[r²SCAN] elpasolite-type Cs2KAgF6 (remark: doubtful: a missing or small moment may come from starting with too little spin, or none): lowest Γ-point phonon frequency excluding acoustic modes (imaginary reported as negative) = -121.2 1/cm
[AM05] MgHfIr2 [Fm-3m, No. 225]: lowest Γ-point phonon frequency excluding acoustic modes (imaginary reported as negative) = 157.4 1/cm